LiAuAl2S4 [I-4] | r2SCAN+D3(BJ) | electron effective mass m*: 0.27 m_e
YHBr2 [P63/mmc], -1.2% biaxial strain in the (0001) plane | PET-MAD-S 1.6+D3(BJ) (machine-learned potential) | strain energy: 2.643 meV per atom | avg. in-plane stress (+ = tension): -1.642 GPa